Computed values

Q: What does r2SCAN+rVV10 give for La6IrPt2Br3 [C2/m]?
A: The principal EFG component V$_{zz}$ at the Ir site is -22.3 ×10²¹ V/m², the asymmetry parameter η of the Ir EFG tensor is 0.62, the magnitude of the Ir quadrupole coupling constant is 439 MHz and the highest nuclear quadrupole resonance frequency of iridium is 233 MHz.

Q: What does r²SCAN give for Y3MgRhIr2Zn2 [Amm2]?
A: The principal EFG component V$_{zz}$ at the Ir site is 17.8 ×10²¹ V/m², the asymmetry parameter η of the Ir EFG tensor is 0.37, the magnitude of the Ir quadrupole coupling constant is 351 MHz and the highest nuclear quadrupole resonance frequency of iridium is 179 MHz.

Q: What does r2SCAN+rVV10 give for thallium osmium chloride (Tl$_{3}$OsCl$_{7}$) [Cm, No. 8]?
A: The principal EFG component V$_{zz}$ at the Os site is 35.6 ×10²¹ V/m², the asymmetry parameter η of the Os EFG tensor is 0.07, the magnitude of the Os quadrupole coupling constant is 741 MHz and the highest nuclear quadrupole resonance frequency of osmium is 371 MHz.

Task: estimate the r²SCAN result for intermetallic Y$_{2}$Pt$_{3}$Al [P6$_{3}$/mmc, No. 194].
Answer: principal EFG component V$_{zz}$ at the Pt site -12.3 ×10²¹ V/m² and asymmetry parameter η of the Pt EFG tensor 0.71

Task: estimate the r²SCAN result for intermetallic Mg$_{5}$Au$_{3}$Sn [P6$_{3}$/mcm, No. 193].
Answer: principal EFG component V$_{zz}$ at the Au site -11.5 ×10²¹ V/m², asymmetry parameter η of the Au EFG tensor 0.33, magnitude of the Au quadrupole coupling constant 152 MHz and highest nuclear quadrupole resonance frequency of gold 77.3 MHz

Task: estimate the r²SCAN result for gold zinc antimonide (Au$_{2}$ZnSb) [C2/m, No. 12].
Answer: principal EFG component V$_{zz}$ at the Au site 6.54 ×10²¹ V/m², asymmetry parameter η of the Au EFG tensor 0.90, magnitude of the Au quadrupole coupling constant 86.5 MHz and highest nuclear quadrupole resonance frequency of gold 48.7 MHz

Task: estimate the r²SCAN result for intermetallic V$_{6}$Mn$_{5}$Ir [Immm, No. 71].
Answer: principal EFG component V$_{zz}$ at the Ir site -1.87 ×10²¹ V/m², asymmetry parameter η of the Ir EFG tensor 0.95, magnitude of the Ir quadrupole coupling constant 36.9 MHz and highest nuclear quadrupole resonance frequency of iridium 21.0 MHz

Q: What does r²SCAN give for scandium iridium gallium germanide (Sc$_{3}$IrGa$_{3}$Ge$_{2}$) [P$\bar{6}$2m, No. 189]?
A: The principal EFG component V$_{zz}$ at the Ir site is 4.13 ×10²¹ V/m² and the asymmetry parameter η of the Ir EFG tensor is 0.00.

Task: estimate the r²SCAN result for YScPdAu [Amm2].
Answer: principal EFG component V$_{zz}$ at the Au site 20.8 ×10²¹ V/m² and asymmetry parameter η of the Au EFG tensor 0.48

Task: estimate the r²SCAN result for intermetallic Pt$_{2}$AuZn$_{3}$ [P4/mmm, No. 123].
Answer: principal EFG component V$_{zz}$ at the Pt site 16.1 ×10²¹ V/m², asymmetry parameter η of the Pt EFG tensor 0.00, principal EFG component V$_{zz}$ at the Au site 11.1 ×10²¹ V/m², asymmetry parameter η of the Au EFG tensor 0.00, magnitude of the Au quadrupole coupling constant 146 MHz and highest nuclear quadrupole resonance frequency of gold 73.2 MHz

Q: What does r²SCAN give for intermetallic Ta$_{3}$RuPt$_{2}$ [Pmma, No. 51]?
A: The principal EFG component V$_{zz}$ at the Pt site is 15.6 ×10²¹ V/m² and the asymmetry parameter η of the Pt EFG tensor is 0.63.

Q: What does r²SCAN give for intermetallic Rh$_{5}$Pt$_{6}$Cu [Immm, No. 71]?
A: The principal EFG component V$_{zz}$ at the Cu site is 0.33 ×10²¹ V/m².

Q: What does r²SCAN give for Ni6Pd2Pt [P42/mnm]?
A: The principal EFG component V$_{zz}$ at the Pt site is 4.12 ×10²¹ V/m² and the asymmetry parameter η of the Pt EFG tensor is 0.27.

Q: What does r²SCAN give for MgAuAl2 [Cmcm]?
A: The principal EFG component V$_{zz}$ at the Au site is 6.60 ×10²¹ V/m² and the asymmetry parameter η of the Au EFG tensor is 0.26.

Task: estimate the r²SCAN result for intermetallic Nb$_{12}$AuAl$_{3}$ [Pmmm, No. 47].
Answer: principal EFG component V$_{zz}$ at the Au site 4.87 ×10²¹ V/m², asymmetry parameter η of the Au EFG tensor 0.42, magnitude of the Au quadrupole coupling constant 64.4 MHz and highest nuclear quadrupole resonance frequency of gold 33.1 MHz

Q: What does r²SCAN give for lanthanum silver gold silicide (LaAgAuSi$_{2}$) [I$\bar{4}$m2, No. 119]?
A: The principal EFG component V$_{zz}$ at the Au site is -11.3 ×10²¹ V/m², the asymmetry parameter η of the Au EFG tensor is 0.00, the magnitude of the Au quadrupole coupling constant is 149 MHz, the highest nuclear quadrupole resonance frequency of gold is 74.7 MHz and the asymmetry parameter η of the Si EFG tensor is 0.74.